formula, space group, method, result
PdPt6Ti, P4/mmm, r2SCAN, Ti 3d PDOS at EF (states/eV/Ti atom) 0.39; Pd 4d PDOS at EF (states/eV/Pd atom) 0.62; Pt 5d PDOS at EF (states/eV/Pt atom) 0.94
Ti5Ta4Nb, C2/m, r2SCAN, Ti 3d PDOS at EF (states/eV/Ti atom) 1.38; Ta 5d PDOS at EF (states/eV/Ta atom) 1.00; Nb 4d PDOS at EF (states/eV/Nb atom) 1.05